At the r2SCAN+SOC level, Sc3Hf2N4 (No. 166) shows an atomic volume of 12.9 Å^3/atom. According to GGA-PBEsol, LaZnSb (P63/mmc) has a density of states within about 0.4 eV of the Fermi energy of 0.479 states/eV per atom, a Voigt–Reuss–Hill shear modulus of 32.15 GPa, an isotropic Young's modulus in the Voigt–Reuss–Hill (VRH) scheme of 83.10 GPa, a C11 of 106.5 GPa, a C12 of 54.57 GPa and a C13 of 53.38 GPa. At the r2SCAN0 level, MnBeSe2 (No. 115) (uud state) shows a magnetic moment per atom of 0.42 μB/atom. At the EV93 level, In2Ga2SSe3 (No. 6) ((001) in-plane biaxial strain of -3.6%, no out-of-plane cell relaxation) shows a computed direct band gap of 1.793 eV. According to rVV10, Ge2Sn3ZnO6 (No. 99) has an orientationally averaged effective hole mass (harmonic average) of 1.341 mₑ. At the GLLB-SC level, aluminium arsenate (No. 20) (-3% equibiaxial strain in (001)) shows a computed band gap of 7.73 eV. At the GGA-PBEsol level, Zr8V3CrIr4 (Pm-3m) shows a magnetic moment per atom of 0.35 μB/atom. According to HISS, VNiSb (No. 194) has a computed band gap of 0.00 eV. At the HSE level, Rb2Sn2SbBi (P3m1) shows a computed direct band gap of 0.424 eV. According to HSE06+D3(BJ), NbMo3Se6Te2 (No. 156) (-0.8% equibiaxial strain in (0001)) (remark: doubtful: the average over energy may be far from the value at the Fermi level itself, and can even change the other way) has a density of states within about 0.4 eV of the Fermi energy of 0.200 states/eV per atom. According to revM11, BeHgGeSe4 (No. 82) has a computed direct band gap of 5.952 eV. At the r²SCAN level, In2CS (I-42d) shows a K_0 of 87 GPa.